Simulation summary

formula; space group; theory; result
MoFeLiO₄Cl; P2₁/m, #11; r2SCAN+U; "Néel temperature 32 K; magnetic transition temperature (MFA) 82 K; Curie-Weiss temperature θ_CW -83 K"
ordered Mg₀.₇₅Zn₀.₂₅Ag₃; P4/mmm, #123; r2SCAN; "smallest silver–silver separation d_min 2.85 Å; minimum silver–zinc bond distance d_min 2.85 Å; minimum magnesium–silver bond distance d_min 2.90 Å"
SrBi2InO6; R3; r2SCAN; "ρλ figure of merit along the worst transport axis 135 ×10⁻¹⁶ Ω m²; transport spin polarization -22 %"
hexagonal LiAl₂O₆H₆Cl; -; r2SCAN+rVV10; "number of electrons in occupied 3p states per Al atom 0.7; occupied Al 3p band center relative to the valence band maximum -4.00 eV; number of electrons in occupied 2p states per O atom 5.2; occupied O 2p band center relative to the valence band maximum -2.80 eV; number of electrons in occupied 1s states per H atom 0.3; occupied H 1s band center relative to the valence band maximum -5.68 eV"
Cs2CaCdAs2; P-4m2; r2SCAN+SOC; "valence-band spin splitting Δ_v 0.00 meV; spin-orbit-induced spin splitting in the conduction band 0.00 meV; linear spin-splitting coefficient of the conduction band 0.06 eV Å"
PaLa₂Cs₃Se₆; C2/m, #12; r2SCAN+rVV10; total DOS at the Fermi energy calculated with SOC 0.56 per eV per atom
PaAgK₂Se₄; P2/m, #10; HSE06; calculated electronic band gap 1.57 eV
Zn₂Cu₃Ca₄P₅; P6₃/mmc, #194; r2SCAN; "elastic shear modulus 54.9 GPa; elastic modulus 134 GPa; Poisson's ratio (μ) 0.22; mass density 4.07 g/cm^3; modulus of hydrostatic compression 76.4 GPa; universal anisotropy factor A_U 0.35"
Eu₂GeRuO₈; P1, #1; r2SCAN; mean atomic volume 12.6 Å^3/atom
Ba2TaN3; Cmcm; r2SCAN; "magnitude of C_Q(Ta) 1255 MHz; maximum tantalum nuclear quadrupole resonance (NQR) frequency 257 MHz"
Cs3InSe3; C2/m; r2SCAN+rVV10; "mean net atomic charge of Cs from Bader analysis 0.78 e; mean net atomic charge of In from Bader analysis 1.07 e; mean net atomic charge of Se from Bader analysis -1.14 e"
MoSb2Se; P21/c; r2SCAN; g(E_F) 0.22 per eV per atom